Calculated properties

Formula; Symmetry; Case; Functional; Remark; Result
ZrAg5; P4/mmm; -; r2SCAN meta-GGA; -; density of electronic states g(E) within roughly 0.2 eV on either side of the Fermi level 0.476 states/eV per atom
(001)-oriented AuAl surface; P4/nmm; 10.5 Å slab; DFT-LDA; doubtful; work function 4.57 eV
(100)-oriented Pt2PdB surface; Cmcm; 8.4 Å slab; DFT (PBEsol); -; calculated VBM–CBM gap 0.00 eV
Pt2Sn3; P6_3/mmc; Cu substituting for Pt, 8.33% Cu-doped; HSE06 hybrid DFT; -; density of electronic states g(E) within roughly 0.4 eV on either side of the Fermi level 0.246 states/eV per atom
(11-20)-oriented BaMoF6 surface; R-3m; 7.5 Å slab; BEEF-vdW; -; ionization potential (IP) 5.57 eV
W3SnS4Se4; Pm; As substituting for S (site 1 of 4), 1-in-8 replacement; rVV10; -; substitution energy E_sub 1.80 eV
Cs3CdH5; I4/mcm; Al substituting for Cd, 1-in-4 replacement; r2SCAN meta-GGA; -; "a-axis lattice constant 8.368 Å; cell length c 12.73 Å; average bond length at the dopant site (4 nearest neighbors) 1.646 Å; per-atom volume change ΔV/V0 0.057 %"
SbSeCl; P6_3mc; freestanding sheet, 1 ML; LDA (VWN); -; calculated VBM–CBM gap 1.19 eV
TiAu4; C2/m; As substituting for Au, 1-in-24 replacement; HSE06 hybrid DFT; -; substitution energy E_sub 1.02 eV
CrAu5; Cmmm; neutral Cr vacancy, supercell size: 24 atoms; DFT (PBEsol); -; "density of electronic states g(E) within roughly 0.4 eV on either side of the Fermi level 0.408 states/eV per atom; spin polarisation of the electronic states near the Fermi level 6.19 %; M_tot per cell 4.484 μB; largest atomic spin magnetic moment 3.686 μB"
ordered Zr0.5Ti0.5PtSi; R3m; -; DFT (PBEsol); -; V/N 17.6 A^3/atom
ilmenite-type magnesium metasilicate; -; Sb substituting for Mg, 1-in-14 replacement; SevenNet-0+D3(BJ) (machine-learned potential); -; substitution energy E_sub 6.63 eV
(001)-oriented AuAg surface; Pmma; 10.0 Å slab; AM05; -; surface energy 1.12 J/m^2
ZrIBr2; Ama2; Cl substituting for I, 1 in 8; r²SCAN+D3(BJ); -; "cell length b 6.844 Å; cell length c 12.40 Å; average bond length at the dopant site (2 nearest neighbors) 2.576 Å"
ordered Hf1.5Ti1.5WSi4; Pm; -; vdW-DF2; -; density of electronic states g(E) within roughly 0.4 eV on either side of the Fermi level 0.536 states/eV per atom
(001)-oriented NbMn4P2 surface; P4_2/mnm; 7.2 Å slab; DFT (PBEsol); -; surface energy 3.06 J/m^2
(100)-oriented LaTiSb2 surface; P4/nmm; 12.7 Å slab; HSEsol; -; work function 3.79 eV
Ca2Ta2O7; Fd-3m; Ag substituting for Ta, 1 in 8; r2SCAN meta-GGA; -; "a-axis lattice constant 10.42 Å; average bond length at the dopant site (6 nearest neighbors) 2.027 Å; per-atom volume change ΔV/V0 -0.351 %"
(110)-oriented Mg3La4Sc surface; P4/mmm; 13.7 Å slab; DFT (PBEsol); -; density of electronic states g(E) within roughly 0.2 eV on either side of the Fermi level 1.374 states/eV per atom
pyrite iridium oxide; -; Cl substituting for O, 1-in-16 replacement; r2SCAN meta-GGA; -; "a-axis lattice constant 4.948 Å; average bond length at the dopant site (3 nearest neighbors) 2.161 Å; per-atom volume change ΔV/V0 4.147 %"
ordered Sn0.25Ge0.5Si0.25O2; P2/m; neutral O vacancy (next to 2 Ge and 1 Sn), 48-atom host supercell, chemical potentials taken from the elemental phases; DFT (PBEsol); -; formation energy E_f 4.02 eV
(001)-oriented calcium peroxide surface; Immm; 9.1 Å slab; optB88-vdW; -; ionization potential (IP) 4.21 eV
(010)-oriented PbSnSSe surface; Cm; 12.6 Å slab; vdW-DF2; -; E_vac − E_CBM 3.85 eV
(110)-oriented TiVRhGa surface; F-43m; 10.8 Å slab; HSE06 hybrid DFT; -; net spin moment 0.75 Bohr magnetons per atom
monoclinic lanthanum tantalate; -; Mo substituting for Ta, 1-in-4 replacement; r2SCAN meta-GGA; -; "M_tot per cell 1 μB; largest atomic spin magnetic moment 0.792 μB"
VCoGe; Pnma; (100) surface, 6.0 Å film; DFT (PBEsol); -; work function 3.71 eV
LaYRuPd; F-43m; (110) surface, 7.4 Å film; r²SCAN+SOC; -; density of electronic states g(E) within roughly 0.2 eV on either side of the Fermi level 0.559 states/eV per atom
SrZn4Si3; P4/mmm; neutral native Zn interstitial, 32-atom host supercell, chemical potentials taken from the elemental phases; r2SCAN meta-GGA; -; formation energy E_f 1.62 eV
NaMgLaTeO6; P21/m; V substituting for Te, 1 in 4; DFT (PBEsol); -; "reflectance (589 nm) 12.74 %; index of refraction at 589 nm 2.110; k (589 nm) 0.036; index of refraction at 193 nm 2.234; k (193 nm) 0.549"
Sc3Rh2Ag; P4/mmm; -; r2SCAN meta-GGA; -; V/N 17.7 A^3/atom
Tl3TiOF5; P1; Sb substituting for Ti, 1-in-4 replacement; DFT (PBEsol); doubtful: two programs disagree under PBEsol; substitution energy E_sub 6.64 eV
(101)-oriented PtAuSn4 surface; P4/mmm; 7.6 Å slab; N12; doubtful; density of electronic states g(E) within roughly 0.2 eV on either side of the Fermi level 0.399 states/eV per atom